DFT-r2SCAN run on MgV2Pt9 (P4/mmm) finished: closest V–Pt contact distance = 2.69 Å, d_NN(Pt–Pt) = 2.74 Å, closest Mg–Pt contact distance = 2.75 Å